DFT results

- Cu2ZnSnTe2Se2 in C2, interstitial H: r2SCAN+rVV10, against HSE06's band edges H⁺ interstitial formation energy at the valence band edge 1.33 eV
- CdHg3Se4 in Pmn21, H_{i}: r2SCAN, against HSE06's band edges H⁺ interstitial formation energy at the valence band edge 0.54 eV
- wurtzite-stannite HgCu2GeS4 in Pmn21, H_{i}: r2SCAN, against HSE06's band edges H⁺ interstitial formation energy at the valence band edge 0.78 eV
- RhSb2 in P21/c, interstitial H: r2SCAN, against HSE06's band edges H⁺ interstitial formation energy at the valence band edge 1.31 eV
- Ta2MgN4 in Cmcm, H_{i}: r2SCAN, against HSE06's band edges H⁺ interstitial formation energy at the valence band edge -0.50 eV
- Bi2O2S in Pnnm, H_{i}: r2SCAN, against HSE06's band edges H⁺ interstitial formation energy at the valence band edge -0.40 eV
- CdHgSe2 in P-4m2, H_{i}: r2SCAN+rVV10, against HSE06's band edges H⁺ interstitial formation energy at the valence band edge 0.57 eV
- Hg3MgSe4 in P-43m, H_{i}: r2SCAN+rVV10, against HSE06's band edges H⁺ interstitial formation energy at the valence band edge 0.43 eV